Calculated properties

Formula & Space group & Method & Mean Bader charge on barium atoms [e] & Mean Bader charge on calcium atoms [e] & Mean Bader charge on molybdenum atoms [e] & Mean Bader charge on oxygen atoms [e] \\
\hline
BaCa2MoO6 & R-3 & r²SCAN & 1.64 & 1.56 & 2.87 & -1.27 \\